First-principles data

RPBE gives cristobalite-type BPO4 (-1.5% [110] uniaxial strain) (remark: doubtful) a hole mass (harmonic mean over directions) of 3.796 m_e.

DFT-PBE gives Cd3 Mg1 O4 in #215 (remark: doubtful) a hole mass (harmonic mean over directions) of 2.449 m_e.

rSCAN predicts that La1 O3 Y1 in #156 has a hole mass (harmonic mean over directions) of 1.206 m_e.

rVV10 gives I2 Mg1 in #137 (remark: doubtful) a hole mass (harmonic mean over directions) of 1.718 m_e.

DFT (LDA) predicts that a sheet of Ga5 In3 Se8 (strained +1% along both in-plane axes) (remark: doubtful) has a hole mass (harmonic mean over directions) of 3.607 m_e.

DFT-PBEsol gives Al1 In1 N3 Sc1 in #8 (-1.2% (001) biaxial strain) (remark: doubtful) a hole mass (harmonic mean over directions) of 1.106 m_e.

DFT-PBEsol predicts that C1 Sn1 in #186 (+1.5% [1-100] uniaxial strain) has a hole mass (harmonic mean over directions) of 0.205 m_e, an energy relative to the unstrained cell of 2.447 meV/atom and a uniaxial stress, positive in tension of 3.504 GPa.

DFT-PBEsol gives SnSiGe2O8 in Imm2 a hole mass (harmonic mean over directions) of 1.312 m_e.

GLLB-SC predicts that cadmium dolomite (MgCdC2O6) (shear strain of +1.8% between the [1-100] and [0001] directions) (remark: doubtful) has a hole mass (harmonic mean over directions) of 3.526 m_e.

DFT-PBEsol predicts that La1 Nb1 O4 in #88 (remark: doubtful) has a hole mass (harmonic mean over directions) of 2.152 m_e.

DFT (LDA) predicts that Ge1 Hf1 Nb2 O8 in #8 (remark: doubtful) has a hole mass (harmonic mean over directions) of 2.824 m_e.

DFT-PBE predicts that Cd1 S2 Zn1 in #115 (-1% [110] uniaxial strain) has a hole mass (harmonic mean over directions) of 0.339 m_e.

DFT (LDA) gives B1 P1 in #187 (-1% (0001) biaxial strain) (remark: doubtful: the k-points may have missed a band edge, or a crossing of bands) a hole mass (harmonic mean over directions) of 0.178 m_e.

DFT-PBEsol gives Cu1 H2 O4 Si1 in #6 a hole mass (harmonic mean over directions) of 1.698 m_e and a largest spin moment on one atom of 0.592 μB.

DFT-PBEsol gives Al2 Ga1 Lu1 O6 in #12 (remark: doubtful) a hole mass (harmonic mean over directions) of 1.785 m_e.

DFT-PBEsol predicts that Ge1 O4 Th1 in #88 (-1.5% (001) biaxial strain) (remark: doubtful) has a hole mass (harmonic mean over directions) of 1.519 m_e.

DFT-r2SCAN gives C2 Hf1 Si1 in #186 a hole mass (harmonic mean over directions) of 0.504 m_e.

vdW-DF gives K1 O3 Ta1 in #221 (remark: doubtful) a hole mass (harmonic mean over directions) of 1.556 m_e.

GLLB-SC gives Hf1 O8 Si2 Zr1 in #82 a hole mass (harmonic mean over directions) of 1.461 m_e.

DFT-PBEsol gives layered LiNbO2 (-1% (11-20) biaxial strain) a hole mass (harmonic mean over directions) of 0.623 m_e, an energy relative to the unstrained cell of 2.519 meV/atom and a mean in-plane stress, positive in tension of -3.836 GPa.

PBE+D3(BJ) gives GeSbSe in Pnna (remark: doubtful) a hole mass (harmonic mean over directions) of 0.410 m_e.

DFT-r2SCAN predicts that Mg1 S6 Se2 Zn7 in #156 has a hole mass (harmonic mean over directions) of 0.454 m_e.

PBE+D3 gives N8 Pb3 Si3 in #146 (remark: doubtful: the gap is so narrow that the bands may be inverted) a hole mass (harmonic mean over directions) of 1.472 m_e.

rSCAN predicts that Ga2 La1 O6 Y1 in #123 has a hole mass (harmonic mean over directions) of 0.884 m_e.

DFT-PBE gives La1 Lu2 O6 Y1 in #6 (-1% [100] uniaxial strain) a hole mass (harmonic mean over directions) of 1.141 m_e, an energy relative to the unstrained cell of 0.586 meV/atom and a uniaxial stress, positive in tension of -1.164 GPa.

rVV10 gives Ge1 S1 Se1 Sn1 in #6 (+3% (001) biaxial strain) a hole mass (harmonic mean over directions) of 0.444 m_e, an energy relative to the unstrained cell of 9.798 meV/atom and a mean in-plane stress, positive in tension of 1.901 GPa.

PBEsol+D3(BJ) gives Ca2 O8 P2 Sr1 in #166 (+2.4% [0001] uniaxial strain) (remark: doubtful) a hole mass (harmonic mean over directions) of 1.504 m_e.

DFT-PBEsol gives Zn2SnSiO6 in R3 a hole mass (harmonic mean over directions) of 2.454 m_e.

DFT-r2SCAN gives Al2 Mg1 O6 Si1 in #164 (+1.5% (0001) biaxial strain) a hole mass (harmonic mean over directions) of 1.340 m_e.

rev-vdW-DF2 predicts that B1 In1 N4 Sc2 in #10 has a hole mass (harmonic mean over directions) of 0.648 m_e.

DFT-PBE predicts that Y4Sc2InGaN8 in Pm has a hole mass (harmonic mean over directions) of 0.584 m_e.

DFT-PBEsol predicts that Hf1 Mg1 O5 Ti1 in #38 (-2.4% [001] uniaxial strain) has a hole mass (harmonic mean over directions) of 2.977 m_e, an energy relative to the unstrained cell of 4.605 meV/atom and a uniaxial stress, positive in tension of -4.774 GPa.